{"formula": "amorphous InGaZnO₄ with a low mass density of 5.53 g cm⁻³", "case": "O atom (of a hydroxyl; neighbours Ga at 1.95 Å (which has 4 O), Zn at 2.07 Å (5 O), Zn at 2.36 Å (5 O); H at 0.968 Å; 0.97 Å from the defect) at interstitial H (charge +1; as a hydroxyl; nearest metals Ga at 2.3 Å, Zn at 2.6 Å, Zn at 2.9 Å, Zn at 3.6 Å and Zn at 3.6 Å)", "xc": "r2SCAN ΔSCF", "remark": "a learned potential made the glass; includes a lasting rearrangement of the glass; without the cell's charged background, about 0.2 eV higher per unit of positive charge", "oxygen 1s core-level binding energy minus its mean value in the film without defects [eV]": 1.85}